Simulation summary

At the HSE06 level, Sr2MgWO6 in I4/m shows a magnetic moment of 0.0 μB/atom.